| formula | case | theory | remark | result |
|---|---|---|---|---|
| Sn(CH3)4 + SiH4 → Sn(SiH3)(CH3)3 + CH4 (silylation, gas phase) | - | PBE0-D3(BJ)//ωB97X-D3(BJ) | not checked against measurements | singlet TS enthalpy relative to isolated reactants (T = 298 K) 246.2 kJ mol⁻¹ |
| gas-phase reaction Hf(CH3O)(MeCp)2(CH3) → Hf(cyclo[C(CH2)CHCHCHCH])(MeCp)(CH3) + CH3OH | - | ωB97M(2)//PBE0-D3(BJ) | the same calculation in ωB97M-V missed its lab check on main-group barriers; the saddle lies below the separated products | one-step enthalpy of activation, 298 K 196.3 kJ mol⁻¹ |
| gas-phase reaction Si(OtBu)4 → Si(OH)(OtBu)3 + Me2C=CH2 | - | ωB97M(2)//PBE0-D3(BJ) | not checked against measurements | Δ‡H at 298 K (one step) 234.6 kJ mol⁻¹ |
| gas-phase reaction HfCp2(OiPr)2 → HfCp2(OH)(OiPr) + propene | - | r2SCAN-D4//PBE0-D3(BJ) | not checked against measurements | Δ‡H at 298 K (one step) 244.5 kJ mol⁻¹ |
| the gas-phase silylation AlCl3 + SiH4 → Al(SiH3)Cl2 + HCl | - | ωB97M-V//ωB97X-D3(BJ) | not checked against measurements | singlet TS enthalpy relative to isolated reactants (T = 298 K) 165.4 kJ mol⁻¹ |
| gas-phase reaction Zn(NMe2)2 + NH3 → Zn(NH2)(NMe2) + HNMe2 | - | ωB97M(2)//PBE0-D3(BJ) | not checked against measurements; the barrier from the reactants' complex may be much higher | one-step activation enthalpy at 298 K relative to the separated reactants 4.2 kJ mol⁻¹ |
| gas-phase reaction AsCl3 + NH3 → AsCl2(NH2) + HCl | - | CCSD(T)//PBE0-D3(BJ) | not checked against measurements; the barrier from the reactants' complex may be much higher | one-step activation enthalpy at 298 K relative to the separated reactants 33.5 kJ mol⁻¹ |
| gas-phase reaction Ni(tmeda)Cl2 → Ni(CH3N(CH2)CH2CH2N(CH3)CH3)Cl + HCl | tmeda: tetramethylethylenediamine | ωB97M-V//PBE0-D3(BJ) | this method missed its lab check on main-group barriers; the saddle lies below the separated products; a bond opens before this saddle, over an unknown barrier | one-step enthalpy of activation, 298 K 220.7 kJ mol⁻¹ |
| the gas-phase silylation InF3 + Si2H6 → In(SiH3)F2 + SiH3F | - | r2SCAN-D4//ωB97X-D3(BJ) | not checked against measurements | singlet TS enthalpy relative to isolated reactants (T = 298 K) -0.6 kJ mol⁻¹ |
| gas-phase reaction CH3C(O)OH + Si(OH)(OSiH3)3 → H2O + Si(OSiH3)3(OC(O)(CH3)) | second reactant: a molecular model of a lone silanol; surface modeled: silica | ωB97M-V//ωB97X-D3(BJ) | not checked against measurements | singlet TS enthalpy relative to isolated reactants (T = 298 K) 21.9 kJ mol⁻¹ |
| the gas-phase reaction WCl5 + C6H5OH → W(OC6H5)Cl4 + HCl | second reactant: a molecular model of a phenolic hydroxyl; surface modeled: an oxidised carbon mask, or a resist | PW6B95-D3(BJ)//ωB97X-D3(BJ) | not checked against measurements; strong spin-orbit coupling is left out | enthalpy barrier at 298 K with respect to the free reactants on the doublet potential energy surface 6.4 kJ mol⁻¹ |
| gas-phase reaction Hf(iPr)(OMe)3 → HfH(OMe)3 + propene | - | ωB97M-V//PBE0-D3(BJ) | not checked against measurements | Δ‡H at 298 K (one step) 146.0 kJ mol⁻¹; Gibbs free energy of activation at 298 K and 1 bar (one step) 151 kJ mol⁻¹; Gibbs free energy of activation at 500 K and 1 bar (one step) 153 kJ mol⁻¹; Gibbs free energy of activation at 700 K and 1 bar (one step) 155 kJ mol⁻¹ |
| the gas-phase reaction TiCl3(OiPr) → TiCl3(OH) + propene | - | CCSD(T)//PBE0-D3(BJ) | not checked against measurements | Δ‡H at 298 K (one step) 199.2 kJ mol⁻¹ |
| gas-phase reaction GeH3(NHtBu) → GeH2 + tBuNH2 | - | PBE0-D3(BJ) | not checked against measurements | Δ‡H at 298 K (one step) 213.8 kJ mol⁻¹; single-step entropy of the transition state relative to the reactants at 298 K and 1 bar 2 J/(mol K) |
| gas-phase reaction Al(CH3CH(CH2)CH3)Cl2 → AlHCl2 + CH3C(CH2)CH3 | - | optB88-vdW//PBE0-D3(BJ) | the same calculation in ωB97M-V missed its lab check on main-group barriers; the saddle lies below the separated products | one-step enthalpy of activation, 298 K 100.5 kJ mol⁻¹ |
| abstraction reaction HfF4 + CH3 → HfF3 + CH3F in the gas phase | - | ωB97M-V//ωB97X-D3(BJ) | this method missed its lab check on activation energies; strong spin-orbit coupling is left out | enthalpy barrier at 298 K with respect to the free reactants on the doublet potential energy surface 212.6 kJ mol⁻¹ |
| gas-phase reaction AlH(CH3)F → Al(CH2)F + H2 | - | rev-vdW-DF2//PBE0-D3(BJ) | the same calculation in ωB97M-V missed its lab check on main-group barriers | one-step enthalpy of activation, 298 K 281.5 kJ mol⁻¹ |
| gas-phase reaction HfCl4 + CH3OH → Hf(CH3O)Cl3 + HCl | - | CCSD(T)//ωB97X-D3(BJ) | the same calculation in ωB97M-V missed its lab check on activation energies; its basis overbinds saddles with such heavy atoms, so the barrier is probably too low | singlet TS enthalpy relative to isolated reactants (T = 298 K) -4.9 kJ mol⁻¹ |
| the gas-phase reaction Zn(OEt)2 + H2O → Zn(OH)(OEt) + EtOH | - | r2SCAN-D4//PBE0-D3(BJ) | not checked against measurements; the saddle lies below the separated products; the reactants first form a complex; the barrier from the reactants' complex may be much higher | one-step activation enthalpy at 298 K relative to the separated reactants -30.9 kJ mol⁻¹ |
| gas-phase reaction HfI4 + Si(NH2)4 → Hf(NH2)I3 + SiI(NH2)3 | second reactant: a molecular model of an amino group; surface modeled: silicon nitride | PBE0-D3(BJ)//ωB97X-D3(BJ) | not checked against measurements; the saddle lies below the separated products; another of the model's groups binds in the highest saddle, which may lie too low | singlet TS enthalpy relative to isolated reactants (T = 298 K) -58.0 kJ mol⁻¹ |
| the gas-phase reaction H2O + Si(CH3)(OSiH3)3 → CH4 + Si(OH)(OSiH3)3 | second reactant: a molecular model of a methyl; surface modeled: a low-k organosilicate | PW6B95-D3(BJ)//ωB97X-D3(BJ) | not checked against measurements | singlet TS enthalpy relative to isolated reactants (T = 298 K) 170.1 kJ mol⁻¹ |
| the gas-phase reaction SiH3Me + NH3 → SiH3(NH2) + CH4 | - | ωB97M-V//PBE0-D3(BJ) | not checked against measurements; the barrier from the reactants' complex may be much higher | one-step activation enthalpy at 298 K relative to the separated reactants 205.8 kJ mol⁻¹; Gibbs free energy of activation at 298 K and 1 bar (one step, relative to separated reactants) 246 kJ mol⁻¹; Gibbs free energy of activation at 500 K and 1 bar (one step, relative to separated reactants) 274 kJ mol⁻¹; Gibbs free energy of activation at 700 K and 1 bar (one step, relative to separated reactants) 301 kJ mol⁻¹ |
| the gas-phase reaction SiMe3(NHSiMe3) + H2O → SiMe2(NHSiMe3)(OH) + CH4 | - | CCSD(T)//PBE0-D3(BJ) | not checked against measurements; the barrier from the reactants' complex may be much higher | one-step activation enthalpy at 298 K relative to the separated reactants 187.0 kJ mol⁻¹ |
| the gas-phase abstraction SiH4 + H → SiH3 + H2 | - | PW6B95-D3(BJ)//ωB97X-D3(BJ) | the same calculation in ωB97M-V missed its lab check on activation energies | enthalpy barrier at 298 K with respect to the free reactants on the doublet potential energy surface 5.2 kJ mol⁻¹ |